| formula | space group | case | theory | remark | result |
|---|---|---|---|---|---|
| chalcopyrite MgSiAs<sub>2</sub> | I-42d, tetragonal | - | DFT-HSE06 | - | volume 23.3 Å³ per atom |
| Au<sub>2</sub>Cd<sub>4</sub>Pd | P-4m2, tetragonal | - | PET-MAD-S 1.6 (machine-learned potential) | - | G<sub>Hill</sub> 18.70 GPa; Young's modulus (Voigt–Reuss–Hill average) 52.27 GPa; elastic tensor component C<sub>11</sub> 102.3 GPa; elastic tensor component C<sub>12</sub> 93.61 GPa; elastic tensor component C<sub>13</sub> 70.43 GPa; elastic tensor component C<sub>33</sub> 97.12 GPa |
| Pt2Co | I4/mmm | - | DFT-HSE06 | - | magnetic moment 0.88 μB per atom |
| ordered Ba<sub>2</sub>SbAs<sub>0.5</sub>P<sub>0.5</sub>Sn | Pm, monoclinic | 1:1 superlattice | DFT-PBEsol | - | volume 37.1 Å³ per atom |
| BiSc<sub>3</sub>S<sub>2</sub> | Immm, orthorhombic | - | DFT-r2SCAN | - | volume 20.9 Å³ per atom |
| ordered Hf<sub>0.5</sub>Ti<sub>0.5</sub>Ag | P2<sub>1</sub>/m, monoclinic | 2:2 superlattice | DFT-PBEsol | doubtful: the average over energy may be far from the value at the Fermi level itself, and can even change the other way | DOS within ~0.4 eV of E<sub>F</sub> 0.525 states/eV per atom |
| Te<sub>2</sub>As<sub>2</sub>S | - | 2D sheet | r2SCAN+rVV10 | - | ionization energy 4.99 eV |
| AlGa<sub>3</sub>Sr | I4mm, tetragonal | - | MACE-MPA-0 (machine-learned potential) | - | elastic tensor component C<sub>44</sub> 22.22 GPa; highest Gamma-point phonon wavenumber of the calculated cell 277.2 1/cm; ν<sub>H</sub> 0.298; longitudinal wave speed c<sub>L</sub> in a polycrystal 3.744 km s⁻¹; polycrystalline shear wave velocity 2.007 km s⁻¹; Debye temperature Θ<sub>D</sub> from the average sound velocity 238.3 K |
| CoSrBaGe | Pm, monoclinic | 2:2 superlattice | vdW-DF2 | - | DOS within ~0.4 eV of E<sub>F</sub> 1.103 states/eV per atom |
| Ir<sub>2</sub>FeCr | Pmm2, orthorhombic | 1:1 superlattice | optB88-vdW | - | DOS within ~0.4 eV of E<sub>F</sub> 0.967 states/eV per atom |
| PbSnIr | P4/mmm, tetragonal | 2:2 superlattice | DFT-PBEsol | - | volume 22.6 Å³ per atom |
| MoY<sub>2</sub>O<sub>2</sub> | I4/mmm, tetragonal | - | rMS-RPBEl | - | magnetic moment 0.80 μB per atom |
| Co2ZrSi2 | I4/mmm | - | DFT-r2SCAN | - | volume 13.3 Å³ per atom |
| GaCdNiCo<sub>2</sub>CuFe<sub>2</sub> | P-4m2, tetragonal | 2:2 superlattice | DFT-PBEsol | - | volume 12.1 Å³ per atom |
| CdNiPtZr | F-43m, cubic | - | RPA@r2SCAN | doubtful: it includes the strain energy of another functional's geometry | formation energy per atom -0.56 eV atom⁻¹ |
| Cd<sub>2</sub>K<sub>2</sub>TlRbO<sub>4</sub> | P4mm, tetragonal | 1:1 superlattice | DFT-HSE06 | - | volume 23.1 Å³ per atom |
| CuAgSc<sub>2</sub> | Cmcm, orthorhombic | - | MACE-MPA-0 (machine-learned potential) | - | Debye temperature Θ<sub>D</sub> from the average sound velocity 308.9 K |
| SnNi<sub>2</sub>Co<sub>2</sub>U | Imm2, orthorhombic | 1:1 superlattice | PET-OMat-S (machine-learned potential) | - | volume 14.2 Å³ per atom |
| Al<sub>2</sub>Co<sub>2</sub>Ir<sub>2</sub>FeHf | P-4m2, tetragonal | - | HSEsol | - | theoretical band gap 0.00 eV |
| RuWHf<sub>4</sub> | P4/mmm, tetragonal | - | MACE-MPA-0 (machine-learned potential) | - | formation energy per atom -0.18 eV atom⁻¹ |
| LuLaBaO<sub>2</sub> | Pmmn, orthorhombic | 2:2 superlattice | BLYP | doubtful: it includes the strain energy of another functional's geometry | formation energy per atom -2.33 eV atom⁻¹ |
| ordered ZnIn<sub>0.5</sub>Ga<sub>0.5</sub>PO | Pm, monoclinic | 2:2 superlattice | DFT-PBEsol | - | volume 16.6 Å³ per atom |
| InHg<sub>2</sub>LiSe<sub>2</sub>S<sub>2</sub> | C2, monoclinic | 1:1 superlattice | DFT-r2SCAN | - | hole conductivity effective mass (directional harmonic mean) 0.308 m₀ |
| Ga4P2SbAs | Cm | 1 + 1 superlattice | DFT-r2SCAN | - | hole conductivity effective mass (directional harmonic mean) 0.177 m₀ |